Calculated properties

At the MACE-MPA-0 (machine-learned potential) level, SnAl₂GeO₇ (space group Cm) shows a mean atomic volume of 11.9 Å³/atom.